Computed values

Q: What does r²SCAN give for the (021) surface of lithium niobium oxide LiNb2O5 (space group #63)?
A: The γ_surf is 0.90 J/m².

Q: What does r²SCAN+rVV10 give for Sb3Se4 (101) (space group #12) (remark: perhaps lowered by a distortion)?
A: The γ_surf is 0.12 J/m².

Q: What does r²SCAN give for C6N16 (10-11) (space group #176)?
A: The γ_surf is 0.05 J/m².

Task: estimate the r²SCAN+rVV10 result for Sc5GeTe5 (20-1) (space group #12).
Answer: γ_surf 0.65 J/m²

Q: What does r²SCAN give for intermetallic Mo7Cr (11-23) (space group #166)?
A: The γ_surf is 3.22 J/m².

Q: What does r²SCAN give for intermetallic Sc2IrGa8 (101) (space group #123)?
A: The γ_surf is 1.12 J/m².

Q: What does r²SCAN+rVV10 give for the (20-3) surface of N6SO2 (space group C2/c)?
A: The γ_surf is 0.12 J/m².

Q: What does r²SCAN give for orthorhombic Bi2SiO5 (010) (space group #36)?
A: The γ_surf is 0.70 J/m².

Q: What does r²SCAN give for the (-111) surface of KAlSi3O8 (space group P-1)?
A: The γ_surf is 1.07 J/m².

Q: What does r²SCAN+rVV10 give for intermetallic InSn2Bi (213) (space group #122)?
A: The γ_surf is 0.57 J/m².

Task: estimate the r²SCAN+rVV10 result for intermetallic Ca3Ag3Zn8 (001) (space group #71).
Answer: γ_surf 1.19 J/m²

Task: estimate the r²SCAN result for zincblende BP (100) (space group #216) (remark: may be polar).
Answer: γ_surf 2.43 J/m²